1. Y2ReO6 (P42/mnm): r²SCAN B0 169 GPa
2. orthorhombic NiGe (Pnma), (011) surface, slab: large: BEEF-vdW, on RPBE's structures BEEF-vdW carbon adsorption energy E_ads 3.02 eV, CH3 adsorption energy (BEEF-vdW) 0.30 eV, BEEF-vdW adsorption energy difference E_ads(C) − E_ads(CH3) 2.72 eV
3. Bi8Ge6O23(O2) (P1): HSE06 ΔEf -1.39 eV per atom
4. CaTa2O6 (P-31m): r²SCAN crystal density 6.91 g/cc, energy above the convex hull of competing phases 46 meV per atom, cohesive energy Ec 7.14 eV per atom